Computed values

GGA-PBEsol predicts that rhombohedral VFeF<sub>6</sub> (#148) (+2% biaxial strain in the (0001) plane) has a density of electronic states g(E) within roughly 0.2 eV on either side of the Fermi level of 0.577 states/eV per atom, a spin polarisation in the vicinity of the Fermi level of -100 %, a max. atomic spin moment m<sub>s</sub> of 3.764 Bohr magnetons, a total energy per atom referenced to zero strain of 0.472 meV/atom and a mean in-plane stress σ<sub>∥</sub> (positive = tensile) of 0.541 GPa.
r²SCAN predicts that Mo2SSe2Te (P3m1) has a density of electronic states g(E) within roughly 0.2 eV on either side of the Fermi level of 0.399 states/eV per atom.
rev-vdW-DF2 predicts that orthorhombic TiTaAl<sub>2</sub> (#65) has a density of electronic states g(E) within roughly 0.2 eV on either side of the Fermi level of 0.620 states/eV per atom and a mean Fermi velocity ⟨v<sub>F</sub>⟩ of 4.310 10⁵ m/s.
LDA gives hexagonal Sc<sub>3</sub>N (#193) a density of electronic states g(E) within roughly 0.2 eV on either side of the Fermi level of 1.403 states/eV per atom.
OFR2 predicts that monoclinic CuAl<sub>3</sub> (#11) (on the lattice of AgAl3) has a density of electronic states g(E) within roughly 0.2 eV on either side of the Fermi level of 0.352 states/eV per atom.
HSEsol gives hexagonal ordered Mg<sub>0.5</sub>Cd<sub>1.5</sub>Pd (#191) a density of electronic states g(E) within roughly 0.2 eV on either side of the Fermi level of 0.375 states/eV per atom, a Hill-averaged shear modulus G<sub>H</sub> of 28.28 GPa, a Hill-averaged Young's modulus of 76.67 GPa, a C<sub>11</sub> of 104.5 GPa, a C<sub>12</sub> of 69.41 GPa and a C<sub>13</sub> of 71.75 GPa.
PBEsol+SOC gives cubic NbRhCo<sub>4</sub> (#216) a density of electronic states g(E) within roughly 0.2 eV on either side of the Fermi level of 1.558 states/eV per atom, a max. atomic spin moment m<sub>s</sub> of 1.422 Bohr magnetons and a highest atom-resolved orbital moment m<sub>L</sub> in absolute value of 0.076 Bohr magnetons.
r²SCAN predicts that trigonal RbLiZnF<sub>6</sub> (#149) (-1.5% uniaxial strain along [0001]) (remark: doubtful: the average over energy may be far from the value at the Fermi level itself, and can even change the other way) has a density of electronic states g(E) within roughly 0.2 eV on either side of the Fermi level of 1.140 states/eV per atom.
r2SCAN+SOC predicts that orthorhombic SrInZn<sub>2</sub>Ga (#44) has a density of electronic states g(E) within roughly 0.2 eV on either side of the Fermi level of 0.324 states/eV per atom.
rSCAN predicts that L12 TaRh3 (Pm-3m) (+6.75% shear strain between [110] and [001]) has a density of electronic states g(E) within roughly 0.2 eV on either side of the Fermi level of 0.529 states/eV per atom, a mean Fermi velocity ⟨v<sub>F</sub>⟩ of 5.348 10⁵ m/s, a total energy per atom referenced to zero strain of 41.43 meV/atom and a shear stress of 13.31 GPa.
r²SCAN predicts that In4GeS3 (I4/mmm) (-1% uniaxial strain along [100]) has a density of electronic states g(E) within roughly 0.2 eV on either side of the Fermi level of 0.249 states/eV per atom, a total energy per atom referenced to zero strain of 0.526 meV/atom and a uniaxial normal stress (compression negative) of -0.879 GPa.
r²SCAN gives GeSe2 (I4/mcm) a density of electronic states g(E) within roughly 0.2 eV on either side of the Fermi level of 0.053 states/eV per atom.
LDA predicts that hexagonal YCu<sub>3</sub>Al<sub>2</sub> (#191) has a density of electronic states g(E) within roughly 0.2 eV on either side of the Fermi level of 0.439 states/eV per atom.
HSE predicts that tetragonal Ca<sub>2</sub>HgNAs (#123) (on the lattice of Ca2HgNSb) has a density of electronic states g(E) within roughly 0.2 eV on either side of the Fermi level of 0.174 states/eV per atom.
optB86b-vdW gives hexagonal La<sub>2</sub>PtRhP<sub>2</sub> (#187) a density of electronic states g(E) within roughly 0.2 eV on either side of the Fermi level of 0.368 states/eV per atom.
HSE06+D3(BJ) gives Y2ZrN2 (R-3m) a density of electronic states g(E) within roughly 0.2 eV on either side of the Fermi level of 0.283 states/eV per atom.
GGA-PBEsol predicts that Cr3Si (Pm-3n) (-3% biaxial strain in the (111) plane, other dimensions held) has a density of electronic states g(E) within roughly 0.2 eV on either side of the Fermi level of 0.608 states/eV per atom, a total energy per atom referenced to zero strain of 42.92 meV/atom and a mean in-plane stress σ<sub>∥</sub> (positive = tensile) of -22.21 GPa.
HISS predicts that cubic La<sub>6</sub>Al<sub>2</sub>O (#225) has a density of electronic states g(E) within roughly 0.2 eV on either side of the Fermi level of 0.715 states/eV per atom.
WC predicts that RhNi2Sn (P4/mmm) has a density of electronic states g(E) within roughly 0.2 eV on either side of the Fermi level of 1.087 states/eV per atom, a mean Fermi velocity ⟨v<sub>F</sub>⟩ of 2.131 10⁵ m/s, a spin polarisation in the vicinity of the Fermi level of -17.98 % and a max. atomic spin moment m<sub>s</sub> of 0.190 Bohr magnetons.
HSE12s predicts that rhombohedral CdPb<sub>2</sub>As<sub>2</sub> (#166) has a density of electronic states g(E) within roughly 0.2 eV on either side of the Fermi level of 0.240 states/eV per atom.
GGA-PBEsol predicts that orthorhombic WNi<sub>2</sub> (#71) (+2% biaxial strain in the (001) plane) has a density of electronic states g(E) within roughly 0.2 eV on either side of the Fermi level of 0.620 states/eV per atom, a mean Fermi velocity ⟨v<sub>F</sub>⟩ of 4.185 10⁵ m/s, a total energy per atom referenced to zero strain of 15.30 meV/atom and a mean in-plane stress σ<sub>∥</sub> (positive = tensile) of 9.909 GPa.
HSE gives tetragonal CdPt<sub>5</sub>P (#123) (on the lattice of MgPt5P) a density of electronic states g(E) within roughly 0.2 eV on either side of the Fermi level of 0.315 states/eV per atom.
GGA-PBEsol gives monoclinic Nb<sub>3</sub>WB<sub>4</sub> (#8) a density of electronic states g(E) within roughly 0.2 eV on either side of the Fermi level of 0.285 states/eV per atom, a Hill-averaged shear modulus G<sub>H</sub> of 216.1 GPa, a Hill-averaged Young's modulus of 521.9 GPa, a Poisson's ratio from the Hill-averaged bulk and shear moduli of 0.208, a longitudinal wave velocity of the polycrystalline aggregate of 7.810 km/s and a polycrystalline shear wave velocity of 4.743 km/s.
PBEsol+D3 predicts that tetragonal HgCu<sub>4</sub> (#87) has a density of electronic states g(E) within roughly 0.2 eV on either side of the Fermi level of 0.286 states/eV per atom.
LDA gives tetragonal Ca<sub>2</sub>IrGaN (#123) a density of electronic states g(E) within roughly 0.2 eV on either side of the Fermi level of 0.492 states/eV per atom.
SG4 predicts that NbAu (Cmme) has a density of electronic states g(E) within roughly 0.2 eV on either side of the Fermi level of 0.617 states/eV per atom and a mean Fermi velocity ⟨v<sub>F</sub>⟩ of 5.250 10⁵ m/s.
r²SCAN predicts that MgTe2 (I4/mcm) has a density of electronic states g(E) within roughly 0.2 eV on either side of the Fermi level of 0.113 states/eV per atom.
LDA predicts that monoclinic Ca<sub>2</sub>Ge<sub>3</sub> (#12) has a density of electronic states g(E) within roughly 0.2 eV on either side of the Fermi level of 0.531 states/eV per atom.
GFN1-xTB (tight binding) gives WC-type zirconium monosulfide (#187) (+2% biaxial strain in the (10-10) plane) a density of electronic states g(E) within roughly 0.2 eV on either side of the Fermi level of 1.533 states/eV per atom, a mean Fermi velocity ⟨v<sub>F</sub>⟩ of 0.627 10⁵ m/s, a total energy per atom referenced to zero strain of 6.274 meV/atom and a mean in-plane stress σ<sub>∥</sub> (positive = tensile) of 2.307 GPa.
r²SCAN gives trigonal NbTa<sub>4</sub>Mo (#156) a density of electronic states g(E) within roughly 0.2 eV on either side of the Fermi level of 1.079 states/eV per atom, a Drude plasma energy ħω_p averaged over directions of 6.198 eV, an in-plane Drude plasma frequency of 6.244 eV, an intraband plasma energy for polarisation parallel to the c axis of 6.104 eV, a bulk resistivity × MFP, directional mean of 6.860 10⁻¹⁶ Ω m² and a basal-plane ρλ of 6.567 10⁻¹⁶ Ω m².
HSE gives Mo6B3C (Amm2) a density of electronic states g(E) within roughly 0.2 eV on either side of the Fermi level of 0.384 states/eV per atom.
rSCAN predicts that hexagonal ZrAuIn (#194) has a density of electronic states g(E) within roughly 0.2 eV on either side of the Fermi level of 0.341 states/eV per atom.